DFT results

Formula; Symmetry; Theory; Remark; Magnetic moment [μB per atom]
TaCo2B; P21/c; DFT-r2SCAN; -; 0.00
Al₅Co₆Mn; Cmmm; DFT-r2SCAN; -; 0.00
BaIn4; I4/mmm; DFT-r2SCAN; -; 0.00
Ba6N3Br2F; C2/m; DFT-r2SCAN; -; 0.00
Ni₃CuO₆; P1; DFT-r2SCAN; the magnetic order is undecided; 0.10
AlSc₅; P2₁/m; DFT-r2SCAN; -; 0.40
FeCrAs; P6̄2m; DFT-r2SCAN; -; 0.38
FeZn6; Fm-3m; DFT-r2SCAN; -; 0.00